{"formula": "GaAsSe", "sg": "Pbam", "xc": "DFT-r2SCAN", "shear modulus of elasticity [GPa]": 11, "Young modulus [GPa]": 27}
{"formula": "B4 Co2 Mn1", "sg": "Immm", "xc": "DFT-r2SCAN", "shear modulus of elasticity [GPa]": 161, "Young modulus [GPa]": 403}
{"formula": "Co1 Mn3 Si4", "sg": "R3", "xc": "DFT-r2SCAN", "shear modulus of elasticity [GPa]": 106, "Young modulus [GPa]": 268}
{"formula": "Cd1 Cu1 O2", "sg": "P2/c", "xc": "r2SCAN+U", "shear modulus of elasticity [GPa]": 48, "Young modulus [GPa]": 130}